Within PBEsol ΔSCF on r²SCAN+rVV10 geometries, an O atom (in CH3O3S; bonded to S, and to Si of the surface) of the adsorbed product of the step OH* + MeSO3H → O3SMe* + H2O on amorphous SiO2 surface with OH at an areal density of 4.1 nm⁻² (coverage 0.69 per nm²) (remark: its lab check passed, but had no case like this; one small patch, and a learned potential made the glass; the surface is metastable, as it has a lower form; the product may have lower forms) is found to have a core-level O 1s binding energy (from the vacuum level of the adsorbate-free surface, calibrated to one measured line) of 539.37 eV and a core-level O 1s binding-energy shift (relative to the substrate's own line) of 1.21 eV.